Calculated properties

Pd3InSn2 [P-6m2] was studied in PET-OMAD-S (machine-learned potential), where its energy relative to the P6/mmm order with 60% unlike pairs equals 36.63 meV/atom.
Within HSE06, Ru3GaGe2 [P6/mmm] (P6/mmm order with 30% unlike pairs) (remark: doubtful: it includes the strain energy of another functional's geometry) is found to have an energy relative to the P6/mmm order with 60% unlike pairs of 101.8 meV/atom.